First-principles data

Q: What does DFT (r2SCAN) give for Nb2Co2AlBi in I-42d?
A: The bulk modulus is 159 GPa.

Q: What does hybrid DFT (HSE06) give for Cr2BiYO6 in R3?
A: The sizes of the largest moments within atomic spheres (Cr) is 2.42 μB.